First-principles data

HfZr2GeO8 in Pm, No. 6, Nb on the Zr site (site 1 of 2), 1 in every 4 substituted by PBEsol0 -> calculated widest gap near the Fermi level 4.036 eV, calculated gap between filled and empty levels 2.093 eV, net spin moment of the cell 1 μB, largest spin moment on one atom 0.379 μB
Al2Ga2AsPSb2 in Pm by PBE+D3 -> volume 25.7 Å³ per atom
Ag2InN2I in I-4m2, (100) surface, 4.3 Å film by DFT-PBEsol -> density of states within about 0.2 eV of the Fermi level 0.743 states/eV per atom
Pd3P in Pnma, (010) surface, 3.7 Å film by DFT (LDA) -> density of states within about 0.2 eV of the Fermi level 0.779 states/eV per atom
NbW2Mo3 in Amm2, No. 38 by MACE-MPA-0 (machine-learned potential) -> volume 16.2 Å³ per atom
Mg3ZnS2O2 in Cmmm, No. 65 by PBEsol+D3 -> mean electron effective mass 0.35 electron masses
LiBe2PbGe in P4/nmm, No. 129 by WC -> density of states within about 0.4 eV of the Fermi level 0.185 states/eV per atom
MgHf2O5 in Cmcm by DFT-PBE -> volume 13.4 Å³ per atom
In2GaAlO6 in P-6m2, No. 187, Hg on the In site, 1 in every 6 substituted by DFT-r2SCAN (remark: doubtful: it includes the strain energy of another functional's geometry) -> substitution energy 5.35 eV
(10-10) RuIr surface in P-3m1, No. 164, 4.7 Å thick film by DFT-PBEsol -> density of states within about 0.2 eV of the Fermi level 1.042 states/eV per atom
Ti, (10-10) film, about 11 Å thick by DFT-PBE -> lattice constant a 2.831 Å, lattice constant b 4.580 Å, mean distance to the nearest neighbour 2.638 Å, height between the outermost atoms 8.905 Å
WMoO6 in Amm2, sheet, 2 layers by rVV10 (remark: doubtful) -> work function 8.76 eV
Fe3Ni2, thin (001)-oriented layer, ~13 Å thick ({100} of the parent tetragonal lattice), outermost Ni replaced by Pt by DFT-PBEsol -> mean distance to the nearest neighbour 2.456 Å, height between the outermost atoms 12.26 Å, distance from a replaced site to the nearest atom of the rest of the film 2.526 Å
(11-20) copper indium oxide surface in P3m1, No. 156, 8.6 Å thick film by r2SCAN+SOC -> work function 4.82 eV
(1 1 0) ScNbGa2 surface in P4/mmm, No. 123, 6.1 Å thick film by DFT-PBE -> work function 3.84 eV
(0 0 1) orthorhombic perovskite scandium aluminate surface, 9.9 Å thick film by DFT-PBE -> ionization potential 6.33 eV
SnSSe in P3m1, No. 156, 2D sheet, 2-layer by DFT-r2SCAN -> electron affinity 5.18 eV
Ti4C3N in R-3m, (11-20) surface, 7.6 Å film by DFT-PBE -> mean distance to the nearest neighbour 2.077 Å, distance between the film's outermost nuclei 6.141 Å, shortest distance between two atoms 2.012 Å
Ga5AlAs6 in P3m1, No. 156, neutral Ga vacancy (site 2 of 5), pure-element reservoirs, 36-atom supercell by DFT-PBEsol (remark: doubtful) -> formation energy 3.11 eV
(0001) Co2AlSi2 surface in P-3m1, No. 164, 4.6 Å thick film by DFT-PBE -> mean distance to the nearest neighbour 2.344 Å, distance between the film's outermost nuclei 3.031 Å, shortest distance between two atoms 2.328 Å
(0001) alpha-gallium oxide surface, 9.1 Å thick film by PBEsol+D3(BJ) -> ionization potential 7.02 eV
Ba2FeTaO6 in P4/mmm by DFT-PBEsol -> bulk modulus 146 GPa
(1 1 0) L21 MnNi2Sn surface, 8.4 Å thick film by DFT-PBE -> work function 4.40 eV
(10-10) PbSnS2 surface in R-3m, No. 166, 4.8 Å thick film by LAK (remark: doubtful: it includes the strain energy of another functional's geometry) -> surface energy 0.13 J/m²